Simulation summary

Within ωB97X-D3(BJ), the transition state of the gas-phase ligand metathesis of IrF6 with BH3 yielding IrHF5 and BH2F (quartet path, step 2 of 2) is found to have an Ir–F separation for the bond that undergoes scission in the reaction of 2.25 Å, a MBO(Ir–F) for the bond broken during the reaction of 0.25, a B–H separation for the bond that undergoes scission in the reaction of 3.52 Å, a MBO(B–H) for the bond broken during the reaction of 0.00, an Ir-H bond distance (bond that forms during the reaction) of 2.24 Å and an Ir–H Mayer BO (bond made in the reaction) of 0.26.

Within ωB97X-D3(BJ), the gas-phase ligand exchange IrF6 + AlH3 → IrHF5 + AlH2F is found to have a length of the first reactant's iridium–fluorine bond undergoing reaction of 1.83 Å, a MBO(Ir–F) for the reacting bond in the first reactant of 0.96, a q(Ir) (Hirshfeld, reactant 1) of 0.87 e, a length of the aluminum–hydrogen bond that reacts in the second reactant of 1.59 Å, a Mayer bond order (MBO) of the reactive Al–H bond in the second reactant of 0.95 and a Hirshfeld charge on Al in the second reactant of 0.49 e.

Within ωB97X-D3(BJ), the IrF6·(CH3)3CNH2 adduct preceding gas-phase protolysis to Ir((CH3)3CNH)F5 and HF (quartet PES) is found to have an Ir–F separation for the bond that undergoes scission in the reaction of 1.95 Å, a MBO(Ir–F) for the bond broken during the reaction of 0.61, a H–N separation for the bond that undergoes scission in the reaction of 1.05 Å, a MBO(H–N) for the bond broken during the reaction of 0.87, an Ir-N bond distance (bond that forms during the reaction) of 3.31 Å and an Ir–N Mayer BO (bond made in the reaction) of 0.02.

Within ωB97X-D3(BJ), the transition state of the gas-phase ligand exchange IrF6 + SiH3N(CH3)2 → Ir(N(CH3)2)F5 + SiH3F (quartet path) is found to have a breaking Ir–F bond length of 2.28 Å, a breaking-bond Ir-F MBO of 0.19, a breaking Si–N bond length of 2.78 Å, a breaking-bond Si-N MBO of 0.07, a d(Ir–N) of the forming bond of 2.83 Å and a Mayer bond order (MBO) of the Ir–N bond being formed of 0.13.

Within PBE0-D3(BJ), gaseous IrF (remark: spin-orbit coupling is treated only roughly) is found to have a R(Ir-F), central atom-ligand of 1.833 Å, a central Ir atomic charge from intrinsic atomic orbitals of 0.47 e and a Bader charge of the central Ir atom of 0.55 e.

Within ωB97X-D3(BJ), the transition state of the gas-phase ligand metathesis of IrF6 with Al(C2H5)3 yielding Ir(C2H5)F5 and Al(C2H5)2F (quartet path, step 2 of 2) is found to have an Ir–F separation for the bond that undergoes scission in the reaction of 2.32 Å, a MBO(Ir–F) for the bond broken during the reaction of 0.20, an Al–C separation for the bond that undergoes scission in the reaction of 4.28 Å, a MBO(Al–C) for the bond broken during the reaction of 0.00, an Ir-C bond distance (bond that forms during the reaction) of 2.92 Å and an Ir–C Mayer BO (bond made in the reaction) of 0.36.

gaseous IrF2Cl⁺ (quartet, cation of: chlorodifluoroiridium) was studied in ωB97X-D3(BJ) (remark: a ground state's spin is unsure), where its distance from central Ir to ligand F equals 1.809 Å, its Ir–Cl distance equals 2.098 Å, its bond angle ∠(Cl–Ir–F) equals 100 degrees and its F–Ir–F interatomic angle equals 160 degrees.

gaseous IrF2(NH2)⁺ (doublet, cation of: amidodifluoroiridium) was studied in ωB97X-D3(BJ), where its distance from central Ir to ligand F equals 1.786 Å, its Ir–N distance equals 1.776 Å, its F–Ir–F interatomic angle equals 142 degrees and its bond angle ∠(F–Ir–N) equals 109 degrees.

gaseous IrF2(OH) (name: difluoro(hydroxo)iridium) was studied in ωB97X-D3(BJ), where its distance from central Ir to ligand F equals 1.851 Å, its Ir–O distance equals 1.860 Å, its F–Ir–F interatomic angle equals 164 degrees and its bond angle ∠(F–Ir–O) equals 98 degrees.

Within ωB97X-D3(BJ), the bimolecular gas-phase exchange IrF6 + Si2H6 → IrHF5 + SiH3SiH2F is found to have a length of the first reactant's iridium–fluorine bond undergoing reaction of 1.83 Å, a MBO(Ir–F) for the reacting bond in the first reactant of 0.96, a q(Ir) (Hirshfeld, reactant 1) of 0.87 e, a length of the silicon–hydrogen bond that reacts in the second reactant of 1.49 Å, a Mayer bond order (MBO) of the reactive Si–H bond in the second reactant of 0.95 and a net atomic charge of the reacting Si in reactant 2 by Hirshfeld partitioning of 0.2 e.

Within ωB97X-D3(BJ), the bimolecular gas-phase exchange IrF6 + Al(C2H5)3 → Ir(C2H5)F5 + Al(C2H5)2F is found to have a length of the first reactant's iridium–fluorine bond undergoing reaction of 1.83 Å, a MBO(Ir–F) for the reacting bond in the first reactant of 0.96, a q(Ir) (Hirshfeld, reactant 1) of 0.87 e, a length of the aluminum–carbon bond that reacts in the second reactant of 1.96 Å, a Mayer bond order (MBO) of the reactive Al–C bond in the second reactant of 1.03 and a Hirshfeld charge on Al in the second reactant of 0.57 e.

the IrF6 + HCl → IrClF5 + HF TS (protolysis, gas phase) (quartet path, step 2 of 2) was studied in ωB97X-D3(BJ), where its Ir–F separation for the bond that undergoes scission in the reaction equals 2.57 Å, its MBO(Ir–F) for the bond broken during the reaction equals 0.17, its H–Cl separation for the bond that undergoes scission in the reaction equals 3.72 Å, its MBO(H–Cl) for the bond broken during the reaction equals 0.00, its Ir-Cl bond distance (bond that forms during the reaction) equals 2.96 Å and its Ir–Cl Mayer BO (bond made in the reaction) equals 0.21.

the product complex of the gas-phase ligand exchange IrF6 + AlCl3 → IrClF5 + AlCl2F (quartet) was studied in ωB97X-D3(BJ), where its Ir–F separation for the bond that undergoes scission in the reaction equals 3.96 Å, its MBO(Ir–F) for the bond broken during the reaction equals 0.00, its Al–Cl separation for the bond that undergoes scission in the reaction equals 3.67 Å, its MBO(Al–Cl) for the bond broken during the reaction equals 0.00, its Ir-Cl bond distance (bond that forms during the reaction) equals 2.18 Å and its Ir–Cl Mayer BO (bond made in the reaction) equals 1.19.

Within ωB97X-D3(BJ), gaseous IrF(CO)2 (name: dicarbonylfluoroiridium) is found to have an Ir–F distance of 1.900 Å, a distance from central Ir to ligand C of 1.816 Å, a C–Ir–C interatomic angle of 81 degrees, a minimum bond angle θ(C–Ir–F) of 138 degrees and a widest angle at iridium between Ir–C and Ir–F bonds of 141 degrees.

gaseous IrF(CO)3 (name: tricarbonylfluoroiridium) was studied in ωB97X-D3(BJ), where its Ir–F distance equals 1.962 Å, its shortest centre–ligand Ir–C bond distance equals 1.851 Å, its longest Ir–C distance from the central atom to a ligand equals 1.952 Å, its minimum C-Ir-C angle equals 91 degrees, its θ_max(C–Ir–C) equals 178 degrees and its minimum bond angle θ(C–Ir–F) equals 89 degrees.

Within ωB97X-D3(BJ), gaseous IrFCl2 (name: dichlorofluoroiridium) is found to have an Ir–F distance of 1.853 Å, a shortest centre–ligand Ir–Cl bond distance of 2.172 Å, a longest Ir–Cl distance from the central atom to a ligand of 2.181 Å, a Cl–Ir–Cl interatomic angle of 102 degrees, a minimum bond angle θ(Cl–Ir–F) of 99 degrees and a widest angle at iridium between Ir–Cl and Ir–F bonds of 158 degrees.